1. a Si dangling bond (backed by three C) with added Cl near the interface of SiO2 on the polar faces of 4H-SiC (model 3), 0.7 Å into the 4H-SiC from interface 1, the Si face, (0001), of 4H-SiC against SiO2: HSE (remark: one site in one model; the site was built around H, so may be tight; a lower structure may be missing; its depth differs with its charge; not checked against measurements) binding energy (positive if bound) relative to a free Cl atom (charge 0 before and after) 4.37 eV, binding energy (positive if bound) relative to a free Cl atom (Fermi level at the VBM of 4H-SiC) 2.83 eV, binding energy (positive if bound) relative to a free Cl atom (Fermi level at mid-gap of 4H-SiC) 4.37 eV, binding energy (positive if bound) relative to a free Cl atom (Fermi level at the CBM of 4H-SiC) 4.07 eV
2. S vacancy plus Cl close to the interface between amorphous SiO2 and a MoS2 monolayer, 1.5 Å into the monolayer MoS2 from interface 1: HSE06+D3(BJ) (remark: one site in one model; not checked against measurements) binding energy (positive if bound) relative to a free Cl atom (charge +1 before and after) 5.08 eV, binding energy (positive if bound) relative to a free Cl atom (charge 0 before and after) 3.62 eV, binding energy (positive if bound) relative to a free Cl atom (Fermi level at the VBM of monolayer MoS2) 5.02 eV, binding energy (positive if bound) relative to a free Cl atom (Fermi level at mid-gap of monolayer MoS2) 3.96 eV
3. Ga dangling bond with N_3 back-bonding and an added Cl, near the SiO2/GaN interface on the polar faces, 0.6 Å into the GaN from interface 1, the Ga face, (0001), of GaN against SiO2: HISS (remark: one site in one model; the site was built around H, so may be tight; a lower structure may be missing; the passivant doesn't stay bonded at the defect; the defect moves or rebonds away from this site; not checked against measurements) binding energy (positive if bound) relative to a free Cl atom (charge 0 before and after) 3.88 eV, binding energy (positive if bound) relative to a free Cl atom (charge -1 before and after) 4.02 eV, binding energy (positive if bound) relative to a free Cl atom (Fermi level at mid-gap of GaN) 2.50 eV, binding energy (positive if bound) relative to a free Cl atom (Fermi level at the CBM of GaN) 3.89 eV
4. an As vacancy with added Cl near the interface of Al2O3 on As-terminated In0.5Ga0.5As(001), 1.1 Å into the In0.5Ga0.5As from interface 1, the upper As-terminated (001) face of In0.5Ga0.5As against Al2O3: HSE (remark: one site in one model; not checked against measurements) binding energy (positive if bound) relative to a free Cl atom (charge +2 before and after) 4.31 eV, binding energy (positive if bound) relative to a free Cl atom (charge +1 before and after) 3.28 eV, binding energy (positive if bound) relative to a free Cl atom (Fermi level at the VBM of In0.5Ga0.5As) 3.77 eV, binding energy (positive if bound) relative to a free Cl atom (Fermi level at mid-gap of In0.5Ga0.5As) 3.84 eV, binding energy (positive if bound) relative to a free Cl atom (Fermi level at the CBM of In0.5Ga0.5As) 3.58 eV
5. •C≡Si3 center with Cl added close to the interface of Al2O3 with (0001)-oriented 4H-SiC, 1.1 Å into the 4H-SiC from interface 2, the C face, (000-1), of 4H-SiC against Al2O3: HSE (remark: one site in one model; the site was built around H, so may be tight; a lower structure may be missing; the passivant doesn't stay bonded at the defect; the defect moves or rebonds away from this site; its depth differs with its charge; not checked against measurements) binding energy (positive if bound) relative to a free Cl atom (charge -1 before and after) 1.08 eV, binding energy (positive if bound) relative to a free Cl atom (Fermi level at mid-gap of 4H-SiC) 1.08 eV, binding energy (positive if bound) relative to a free Cl atom (Fermi level at the CBM of 4H-SiC) 2.62 eV